compound & space group & case & method & remark & result \\
\hline
trigonal CaPdIn & P31m & neutral interstitial H atom (H_{i}), 27-atom host supercell & WC & - & electronic density of states near the Fermi level (within about 0.4 eV) 0.506 states/eV per atom \\
hexagonal ZrPtSi & P63mc & Fe substituting for Pt (FePt), 1 out of 12 & hybrid DFT (HSE06) & - & electronic density of states near the Fermi level (within about 0.4 eV) 0.201 states/eV per atom \\
Ba2ScP2 & C2/c & - & hybrid DFT (HSE06) & - & electronic density of states near the Fermi level (within about 0.4 eV) 0.528 states/eV per atom \\
Hf2ZrNi2Si3 & C2/m & - & HSE12s & - & electronic density of states near the Fermi level (within about 0.4 eV) 0.384 states/eV per atom \\
A15 V3Ge & Pm-3n & - & BLYP & - & electronic density of states near the Fermi level (within about 0.4 eV) 1.328 states/eV per atom \\
tetragonal MgTaRh2 & I4/mmm & neutral vacant Mg site (VMg), 32-atom host supercell & BEEF-vdW & - & electronic density of states near the Fermi level (within about 0.4 eV) 0.429 states/eV per atom \\
monoclinic CoNi7Ge4 & Pm & Cu substituting for Ni (CuNi) (site 2 of 7), 1 out of 14 & DFT (PBEsol) & - & electronic density of states near the Fermi level (within about 0.4 eV) 0.504 states/eV per atom \\
rhombohedral Hf2TiVN4 & R-3m & O substituting for N (O_{N}) (next to 3 Hf and 3 V), dopant: O, 25% & rVV10+U & doubtful: the run may have ended in a false, metastable or unconverged electronic or spin state & electronic density of states near the Fermi level (within about 0.4 eV) 0.521 states/eV per atom; total spin magnetic moment of the cell 0.000 μB; highest spin magnetic moment among all atomic sites 0.000 μB \\
fcc elemental rhodium & - & substitutional vanadium, dopant: V, 6.25% & DFT (r2SCAN) & - & electronic density of states near the Fermi level (within about 0.4 eV) 1.222 states/eV per atom \\
cubic Pt3In7 & Im-3m & Mn substituting for Pt (MnPt), 1 out of 12 & DFT (r2SCAN) & - & electronic density of states near the Fermi level (within about 0.4 eV) 0.270 states/eV per atom; spin polarisation of the electronic states near the Fermi level -15.45 %; highest spin magnetic moment among all atomic sites 3.814 μB \\
AgSn4 & C2/m & neutral Ag vacancy, 30-atom cell & SCAN+rVV10 & - & electronic density of states near the Fermi level (within about 0.4 eV) 0.425 states/eV per atom \\
tetragonal BaNb7O9 & P4/mmm & Cd substituting for Nb (CdNb) (site 3 of 3), dopant: Cd, 14.3% & LDA (VWN) & - & electronic density of states near the Fermi level (within about 0.4 eV) 0.341 states/eV per atom \\
monoclinic Cu2HgSnSTe3 & Cm & - & r2SCAN+SOC & - & electronic density of states near the Fermi level (within about 0.4 eV) 0.109 states/eV per atom \\
rhombohedral Pt4CuSe8 & R-3m & P substituting for Se (PSe) (3-fold site), 1 out of 16 & DFT (PBEsol) & - & electronic density of states near the Fermi level (within about 0.4 eV) 0.279 states/eV per atom \\
tetragonal CaNiSb2 & P4/nmm & - & v2-sregTM & - & electronic density of states near the Fermi level (within about 0.4 eV) 0.565 states/eV per atom \\
triclinic YAu8Al4 & P-1 & neutral Y-on-Au antisite defect (YAu) (next to 4 Al, 5 Au and 1 Y), 26-atom host supercell & HSE03 & - & electronic density of states near the Fermi level (within about 0.4 eV) 0.279 states/eV per atom \\
In3Se4 & - & 2D sheet & hybrid DFT (HSE06) & - & electronic density of states near the Fermi level (within about 0.4 eV) 0.153 states/eV per atom \\
tetragonal Sr2Pt3InGe4 & P-4m2 & neutral vacant Pt site (VPt) (5-fold site), 30-atom host supercell & AM05 & - & electronic density of states near the Fermi level (within about 0.4 eV) 0.417 states/eV per atom \\
tetragonal USbTe & P4/nmm & neutral vacant U site (VU), 24-atom host supercell & optPBE-vdW & - & electronic density of states near the Fermi level (within about 0.4 eV) 1.704 states/eV per atom; spin polarisation of the electronic states near the Fermi level 81.07 %; highest spin magnetic moment among all atomic sites 2.222 μB \\
gupeiite (triiron silicide) & - & - & hybrid DFT (HSE06) & doubtful: the run may have ended in a false, metastable or unconverged electronic or spin state & electronic density of states near the Fermi level (within about 0.4 eV) 0.583 states/eV per atom; spin polarisation of the electronic states near the Fermi level -61.42 % \\
tetragonal Au5In & P4/mmm & Ga substituting for In (GaIn), 1 out of 4 & PBEsol+D3(BJ) & - & electronic density of states near the Fermi level (within about 0.4 eV) 0.322 states/eV per atom \\
hexagonal Fe7B3 & P63mc & neutral vacant Fe site (VFe) (site 1 of 3), 40-atom host supercell & HSEsol & - & electronic density of states near the Fermi level (within about 0.4 eV) 0.281 states/eV per atom; spin polarisation of the electronic states near the Fermi level -33.88 %; total spin magnetic moment of the cell 67.69 μB; highest spin magnetic moment among all atomic sites 2.877 μB \\
orthorhombic Pd2Al & Pnma & Li substituting for Al (LiAl), 1 out of 8 & v2-sregTM & - & electronic density of states near the Fermi level (within about 0.4 eV) 0.351 states/eV per atom \\
trigonal SrCaLaFe3O9 & P3m1 & - & vdW-DF-C09 & - & electronic density of states near the Fermi level (within about 0.4 eV) 0.326 states/eV per atom; spin polarisation of the electronic states near the Fermi level -49.13 %; highest spin magnetic moment among all atomic sites 2.708 μB \\
tetragonal Ca2Au4AgGa3 & P-4m2 & Al substituting for Ga (AlGa) (8-fold site), dopant: Al, 8.33% & DFT (r2SCAN) & - & electronic density of states near the Fermi level (within about 0.4 eV) 0.390 states/eV per atom \\
CrZrTaC3 & Imm2 & Si substituting for C (site 3 of 3), 1 in 15 & DFT (r2SCAN) & doubtful & electronic density of states near the Fermi level (within about 0.4 eV) 0.302 states/eV per atom; spin polarisation of the electronic states near the Fermi level 11.36 %; total spin magnetic moment of the cell 5.666 μB; highest spin magnetic moment among all atomic sites 2.369 μB \\
In4N2PAs & P3m1 & neutral N-on-P antisite, 32-atom cell & OFR2 & - & electronic density of states near the Fermi level (within about 0.4 eV) 0.107 states/eV per atom \\
monoclinic Pd2Au3Cu & C2/m & neutral Au-on-Pd antisite defect (AuPd) (site 3 of 3), 36-atom host supercell & hybrid DFT (HSE06) & - & electronic density of states near the Fermi level (within about 0.4 eV) 0.257 states/eV per atom \\
orthorhombic Zr2Zn3Ga3 & Pmmm & - & DFT (PBEsol) & - & electronic density of states near the Fermi level (within about 0.4 eV) 0.260 states/eV per atom \\
trigonal La2Al2Pb3Ge & P3m1 & - & DFT (r2SCAN) & doubtful: it relaxed to a cell whose proportions differ from the given one's by over 8% & electronic density of states near the Fermi level (within about 0.4 eV) 0.436 states/eV per atom; Γ-point frequency of the computational cell's topmost phonon branch 217.3 cm-1; E_mix (ref. LaAlGe2 and LaAlPb2, both P-3m1) 50.14 meV per atom \\
ScHf2Zr4Ti & P4/mmm & - & SOGGA & - & electronic density of states near the Fermi level (within about 0.4 eV) 1.421 states/eV per atom \\
tetragonal Sr2AgCu3Sb4 & P-4m2 & - & hybrid DFT (HSE06) & - & electronic density of states near the Fermi level (within about 0.4 eV) 0.260 states/eV per atom \\